Calculated properties

Within SevenNet-0 (machine-learned potential), MnCoNi₆ (P4/mmm, #123) is found to have a Voigt–Reuss–Hill shear modulus of 64.56 GPa, an E_Hill of 173.4 GPa, a stiffness matrix element C11 of 245.7 GPa, a stiffness matrix element C12 of 149.5 GPa, a stiffness matrix element C13 of 156.4 GPa and a stiffness matrix element C33 of 237.2 GPa.
Ti (Im-3m, #229) was studied in WC, where its electronic DOS in a window of about ±0.2 eV centered on the Fermi energy equals 2.158 states/eV per atom and its ⟨v_F⟩ equals 3.108 10⁵ m/s.
Mn₂CoNiSb₂ (R3m, #160) ((11-20) plane strained biaxially by +1.6%, remaining dimensions unchanged) was studied in DFT-PBE, where its mean nearest-neighbor separation equals 2.549 Å, its minimum first-shell distance around Ni equals 2.559 Å and its longest Ni–X distance (X = first-shell neighbor) equals 2.609 Å.
AlB2N2Sb (Cm) was studied in revPBE+D3(BJ) (remark: doubtful: it relaxed to a cell whose proportions differ from the given one's by over 8%), where its calculated minimum direct band gap equals 0.359 eV.
In experiments on unstrained InN (zincblende, F-43m), the band gap is 0.61 eV (direct). Within HSEsol, InN (F-43m) (-4.5% biaxial strain in the (001) plane) is found to have a calculated minimum direct band gap of 0.300 eV.
Mn₅Fe₅B₄Si₂ (Cm, #8) ((001) plane strained biaxially by -3%, remaining dimensions unchanged) was studied in PET-OMat-S (machine-learned potential), where its strain energy equals 25.98 meV/atom and its mean in-plane stress σ_∥ (positive = tensile) equals -14.89 GPa.
MnSbSe2I (C2/m) (spins alternating (001) planes) was studied in DFT (r2SCAN), where its maximum site-projected spin moment equals 4.418 μB.
Within DFT-PBEsol, Ti₂VPtGe₄ (Pm, #6) (at p = 4 GPa) is found to have an electronic DOS in a window of about ±0.2 eV centered on the Fermi energy of 0.549 states/eV per atom.
Within DFT (LDA), Co₂Al₅ (C2/m, #12) (+0.8% (100) biaxial strain) is found to have an electronic DOS in a window of about ±0.2 eV centered on the Fermi energy of 0.417 states/eV per atom, a strain energy of 1.437 meV/atom and a mean in-plane stress σ_∥ (positive = tensile) of 2.176 GPa.
In2Ga2Se3Te (P3m1) was studied in hybrid DFT (HSE06), where its calculated VBM–CBM gap equals 0.66 eV.
Pb₆S₅Se (C2/m, #12) ((001) plane strained biaxially by +3%, remaining dimensions unchanged) was studied in PET-OMat-S (machine-learned potential), where its strain energy equals 16.56 meV/atom and its mean in-plane stress σ_∥ (positive = tensile) equals 2.985 GPa.
AgCuAl₄ (P4/mmm, #123) was studied in SCAN, where its electronic DOS in a window of about ±0.2 eV centered on the Fermi energy equals 0.308 states/eV per atom.
VMo₃N₂ (C2/m, #12) was studied in DFT (LDA), where its electronic DOS in a window of about ±0.4 eV centered on the Fermi energy equals 0.565 states/eV per atom.
Within DFT-PBE, W₂Ru₃ (I4/mmm, #139) is found to have a volume of 14.9 Å3/atom.
CoNiTi₂O₆ (R3, #146) (+2.4% axial strain in the [0001] direction) was studied in HSE03 (remark: not the ground state), where its maximum site-projected spin moment equals 2.591 μB.
Within rev-vdW-DF2, Re2SSeTe2 (P3m1) (on the lattice of W2SSeTe2) is found to have a mean nearest-neighbor separation of 2.583 Å and a Re-site bond length averaged over the 6 nearest neighbours of 2.597 Å.
Within MACE-MPA-0 (machine-learned potential), HfTa₃Si₄ (Pm, #6) is found to have a ΔH_f of -0.53 eV per atom.
Within DFT-PBE, Ti₅C₂N₃ (R-3m, #166) is found to have a ρ_calc of 5.161 g/cc, a mean nearest-neighbor separation of 2.133 Å, an a of 3.029 Å, a c-axis lattice parameter of 37.10 Å and a Ti-site bond length averaged over the 6 nearest neighbours of 2.142 Å.
Zr₂Rh₄AlBi (R-3m, #166) was studied in DFT (r2SCAN), where its electronic DOS in a window of about ±0.2 eV centered on the Fermi energy equals 0.367 states/eV per atom.
Within DFT (LDA), GaAlBAs₃ (P6₃mc, #186) is found to have an electronic DOS in a window of about ±0.4 eV centered on the Fermi energy of 0.369 states/eV per atom.
MoN (P6₃/mmc, #194) (+1.6% (10-10) biaxial strain) was studied in DFT-PBE, where its electronic DOS in a window of about ±0.2 eV centered on the Fermi energy equals 0.417 states/eV per atom, its strain energy equals 11.58 meV/atom and its mean in-plane stress σ_∥ (positive = tensile) equals 11.17 GPa.
In the lab, Rb2S (Fm-3m) shows a = 7.65 Å (antifluorite) and a density of 2.913 g/cm³. Within DFT-PBEsol, antifluorite Rb₂S is found to have an a of 7.679 Å, a ρ_calc of 2.978 g/cc, a mean nearest-neighbor separation of 3.325 Å and a minimum distance from Rb to any other atom of 3.325 Å.
Pb2TiSnO6 (P4/mmm) was studied in DFT-PBEsol, where its volume equals 12.8 Å3/atom.
Within PET-OMat-S (machine-learned potential), BeSe (Fm-3m) is found to have a Debye temperature Θ_D from the average sound velocity of 421.5 K.